* Sr2GeO4 (strontium orthogermanate) [No. 139]: RS-DDH theoretical energy band gap 5.31 eV
* Pt2S3Te [P3m1], +1.5% biaxial strain in the (0001) plane: HSE06+D3(BJ) lowest ω_opt(Γ) (< 0 if imaginary) 52.18 cm^-1
* Rh-Pt-Ni-Al compound Rh2PtNiAl4 [No. 166]: HSE lowest ω_opt(Γ) (< 0 if imaginary) 90.90 cm^-1
* GeSiO4 [Cmmm]: GGA-PBEsol (remark: without LO-TO splitting) highest optical phonon frequency at Γ 879 cm^-1
* lithium gold chloride Li4AuCl3 [No. 221]: PET-MAD-S 1.6 (machine-learned potential) (remark: without LO-TO splitting) highest optical phonon frequency at Γ 306 cm^-1
* indium aluminum telluride In3AlTe6 [No. 8]: DFT-LDA cell volume per atom 30.6 Å3/atom
* Mo2 S5 Se3 Ti2 [No. 156], [11-20]–[1-100] shear strain: +1.12%: GFN1-xTB (tight binding) E_strained − E_unstrained 0.291 meV atom⁻¹, shearing stress 0.442 GPa
* In1 Sb1 Te3 [No. 160], [1-100]–[0001] shear strain: +4.5%: r2SCAN+D3(BJ) E_strained − E_unstrained 1.024 meV atom⁻¹, shearing stress 0.216 GPa